Calculated properties

CaSn2O5 [Cmcm] / GGA-PBEsol / formation energy: -2.04 eV/atom